* amorphous InGaZnO4 of low density (5.24 g/cm³), O atom (neighbours Ga at 1.79 Å (which has 3 O), Zn at 2.03 Å (4 O), In at 2.14 Å (3 O); 2.65 Å from the defect) at an O vacancy holding one H (charge 0; as H on metal; the missing O was bonded to 2 Ga and 1 Zn; nearest metals Ga at 1.8 Å, Ga at 1.8 Å, In at 3.0 Å, Zn at 3.1 Å and Zn at 4.0 Å): r2SCAN (remark: a learned potential made the glass; this form is never the stable one in HSE06) s-orbital spin population in the atom's PAW sphere 0.005 electrons, p component of the local spin magnetization in the PAW sphere 0.051 electrons